compound	symmetry	theory	plasma frequency [eV]	rms Fermi velocity [×10⁵ m/s]	resistivity times mean free path [×10⁻¹⁶ Ω m²]	lowest plasma frequency [eV]	highest plasma frequency [eV]	resistivity times mean free path along best axis [×10⁻¹⁶ Ω m²]
La3Mg3Zn8	Immm	DFT-r2SCAN	3.01	3.44	21.8	2.43	3.82	14.0